First-principles data

According to HSE06 hybrid DFT, Ti4FeRu3Al8 in P-43m has a ΔE_f of -0.5 eV atom⁻¹. According to DFT (PBEsol), monoclinic Pt₃Si(0 1 0) (11.7-Å-thick slab) has a γ_surf of 2.0 J/m2. According to HSE06 hybrid DFT, the neutral selenium self-interstitial in Cd₃Hg₃SeTe₅ in P3m1 (relative to the pure elements, supercell of 36 atoms) (remark: doubtful: it includes the strain energy of another functional's geometry) has a defect formation energy of 0.8 eV. According to SevenNet-l3i5 (machine-learned potential), tantalum substituting for tungsten in WMo₂Al in P4₂/mmc (site fraction 1/8) has a substitutional energy of -0.3 eV. According to DFT (PBEsol), yttrium substituting for lutetium in M-type LuTaO₄ (site fraction 1/4) has a substitutional energy of -0.3 eV. At the HSE06 hybrid DFT level, Zr2Pt2AlBi in I-42d shows a calculated lowest direct bandgap of 1.289 eV and a reciprocal of the direction-averaged inverse hole effective mass of 0.586 m0. At the OFR2 level, BaPdP in P63/mmc (remark: doubtful: it includes the strain energy of another functional's geometry) shows a ΔE_f of -1.0 eV atom⁻¹. According to DFT (PBEsol), Pd₃Au₃InSb in Pm has a polycrystalline longitudinal sound velocity of 3.659 km/s, a transverse elastic wave velocity in the polycrystal of 1.364 km/s and a Debye characteristic temperature from elastic data of 179.3 K. At the rigid-ion Morse (force field) level, Ba₆TiO₈ in Fm3̄m shows a shear modulus (VRH average) of 34.38 GPa, an isotropic Young's modulus in the Voigt–Reuss–Hill (VRH) scheme of 86.58 GPa, an elastic modulus C11 of 121.7 GPa, an elastic modulus C12 of 28.98 GPa, an elastic modulus C44 of 28.12 GPa and an ω_max(Γ) of the simulation cell of 573.4 cm-1. According to HSE03, TiNb₃CN₃(112̄0) in R3m (6.2-Å-thick slab) has a calculated E_gap of 0.0 eV. According to HSE06 hybrid DFT, AlCu(0 1 0) in P2₁/m (6.0-Å-thick slab) (remark: doubtful) has a work function φ of 4.6 eV. At the HSE06 hybrid DFT level, a sheet of PtSnMoS₆ in P312 (3-layer) (remark: doubtful: the cells may differ in a second way, such as a distortion that only some of them made, so their differences needn't come from the stated change) shows an ionisation energy of 5.9 eV. At the HSE06 hybrid DFT level, the (010) surface of In2Ga2BAs5 in Cm (5.9 Å film) shows an E_vac − E_CBM of 4.6 eV. According to DFT (PBEsol), a neutral rhodium vacancy in NbRhSi in Pnma (relative to the pure elements, supercell of 24 atoms) has a defect formation energy of 3.1 eV. At the DFT (PBEsol) level, Fe₂Ni₅ in R3̄m shows a net magnetic moment μ of 1.1 Bohr magnetons per atom. According to r2SCAN meta-GGA, palladium substituting for silver in AgBC₄N₄ in P4̄3m (site fraction 1/4) has a calculated largest energy gap near the Fermi level of 1.950 eV and a calculated highest occupied to lowest unoccupied eigenvalue gap of 1.950 eV.